orthorhombic SnTiF8 (Cmmm, #65) | MS2 (remark: doubtful: it includes the strain energy of another functional's geometry) | mixing enthalpy with respect to I4/mmm SnF4 and I4/mmm TiF4: 0.797 meV/atom